tetragonal Th2AlH4 (I4/mcm); PBEsol; electronic density of states near the Fermi level (within about 0.4 eV): 0.300 states/eV per atom
α-Ti (P63/mmc), substitutional Zr dopant (Zr_Ti), 1 in 36; optB88-vdW; electronic density of states near the Fermi level (within about 0.4 eV): 1.289 states/eV per atom